First-principles data

compound	space group	system	theory	theoretical E_gap [eV]
Ga6AlInAs7Sb	Cm	-0.5% uniaxial strain along [001]	HSE06	1.08
monoclinic C2H6O6	P2_1/c	-	HSE06+D3(BJ)	5.43
rhombohedral GeSb3	R-3m	using the SnSb3 cell parameters	HSE06	0.00
tetragonal ClLaNb2O7Zn	P4/mmm	-	HSE06	3.00
orthorhombic Au2BiK4P	Amm2	+1% [100] uniaxial strain	HSE06	1.54
tetragonal InLi3	I4/mmm	using the Pd3In cell parameters	LDA+SOC	0.00
TiMoCN	R3m	on the lattice of ZrMoCN	WC	0.00
tetragonal Ni2Pt5RuTi2	P4/mmm	-	r2SCAN+rVV10	0.00